SrYAu [P4/nmm] by DFT (r2SCAN) → magnetic moment per atom 0.14 μB per atom
Ca2Pd7 [R-3m] by DFT (r2SCAN) → magnetic moment per atom 0.05 μB per atom
LiGdRhSb [F-43m] by DFT (r2SCAN) → magnetic moment per atom 0.00 μB per atom
Ba2BiCoO6 [I4/mmm] by r2SCAN+U → magnetic moment per atom 0.00 μB per atom
C15 LuCo2 by DFT (r2SCAN) → magnetic moment per atom 0.73 μB per atom
Eu2ZnCoO2S2 [P3m1] by DFT (r2SCAN) → magnetic moment per atom 1.38 μB per atom
MnN2Cl2 [C2/m] by r2SCAN+rVV10 → magnetic moment per atom 0.00 μB per atom
CoPt2 [Pnma] by DFT (r2SCAN) → magnetic moment per atom 0.95 μB per atom